First-principles data

| Formula | Symmetry | Method | Result |
|---|---|---|---|
| Li3Ni2CoO6 | C2/m | r²SCAN+U | heat of formation -1.56 eV per atom |
| AgAuP4 | Cmmm | r2SCAN | colour parameter L* 71; redness (a*) 2; CIELAB b* (+ yellow, − blue) 9; C* (CIELAB color) 9 |
| Sr5Si3 | I4/mcm | r2SCAN | average net Bader charge per Sr atom 1.27 e; average net Bader charge per Si atom -2.11 e |
| Cs₂NbF₆ | P-3m1, #164 | GW (G0W0@r²SCAN) | calculated E_g^dir 4.29 eV; bandgap calculated with spin–orbit coupling (SOC) 4.19 eV; Z(VBM) 0.81; quasiparticle weight at the conduction band minimum 0.80 |